First-principles data

- orthorhombic PtSmGe2 (Immm, No. 71): DFT-r2SCAN ρ 10.30 g cm⁻³, energy above the lowest-energy combination of other phases -25 meV/atom, density of states at the Fermi energy 0.28 per eV per atom
- SrNi2Sb2 (I4/mmm): DFT-r2SCAN ρ 7.00 g cm⁻³, energy above the lowest-energy combination of other phases 13 meV/atom, cohesive energy (E_coh) 3.78 eV per atom, density of states at the Fermi energy 0.47 per eV per atom
- Y3MoO7 (C2221): r2SCAN+U ρ 5.48 g cm⁻³, energy above the lowest-energy combination of other phases 4 meV/atom
- K2HgO2 (I4/mmm): DFT-r2SCAN ρ 4.86 g cm⁻³, energy above the lowest-energy combination of other phases -224 meV/atom, cohesive energy (E_coh) 2.77 eV per atom